DFT results

At the DFT (r2SCAN) level, the (101̄1) surface plane of hexagonal Ba₂Sr₃InAl₅ [P6̄m2] (Ba (out of BaAl) termination above a half-occupied layer of Sr and InAl₃ and, on the other side, a half-occupied layer of Sr termination above Al (out of BaAl) and Al) shows a mean surface energy of 0.69 J/m² and a mean tensile surface stress averaged over directions of 0.7 N/m.
According to DFT (r2SCAN), the (001) surface of FePd3 [I4/mmm] (ending in 2 Pd over FePd and, on the other side, ending in FePd over 2 Pd) has a mean surface energy of 1.81 J/m² and a mean tensile surface stress averaged over directions of 2.1 N/m.
According to DFT (r2SCAN), the (011) surface plane of orthorhombic Ti₃RuO₈ [Immm] (2 O termination above 2 Ti and, on the other side, 2 O termination above TiRu) has a mean surface energy of 1.15 J/m² and a mean tensile surface stress averaged over directions of 0.1 N/m.
At the DFT (r2SCAN) level, the (103) surface plane of tetragonal LaFeRhGe₂ [I4̄m2] (Fe termination above Ge and, on the other side, Rh termination above Ge) shows a mean surface energy of 1.13 J/m² and a mean tensile surface stress averaged over directions of 0.5 N/m.